First-principles data

formula & space group & functional & remark & energy relative to the C2/m order with 39% unlike pairs [meV/atom] \\
\hline
Sn3S4Se2 & #8 & HSE06+D3(BJ) & doubtful: it includes the strain energy of another functional's geometry & 0.756 \\